Simulation summary

formula  space group  theory  remark  alloy formation enthalpy from the P6222 parent compounds TiO2 and SnO2 [meV per atom]
Ti2SnO6  C222, orthorhombic  WC  doubtful: the cell and its end members may not have kept one structure  -12.01
TiSn2O6  C222, orthorhombic  PBE  doubtful: the cell and its end members may not have kept one structure  -15.61